| Compound | System | Functional | Remark | Bulk-referenced ionization potential of the positively polarized surface [eV] | IP (bulk VBM, P⁻ surface) [eV] |
|---|---|---|---|---|---|
| polar o-phase (Pca21) Hf0.5Zr0.5O2 (101) film with 8 layers of metal ions and vacuum on both sides | spontaneous polarization along c, Hf/Zr/Hf/Zr plane sequence, top and bottom surfaces each with 1 HF added per 37 Å² | r2SCAN+rVV10 | the same calculation in HSE06 missed its lab check; it may have no barrier to the lower form; sensitive to the arrangement of H; only metastable; the k-mesh can miss a band edge | 6.69 | 8.90 |